free-standing (100) slab of monoclinic (P21/c) HfO₂ with 6 cation layers, 1×2 cell, bare by r²SCAN+rVV10 (remark: not checked against measurements; the k-mesh can miss a band edge) => mean ionization potential (IP) of the top and bottom surfaces 7.56 eV, electron affinity E_vac − E_C (avg. of both sides) 3.37 eV, calculated energy band gap (counting any surface states) 4.19 eV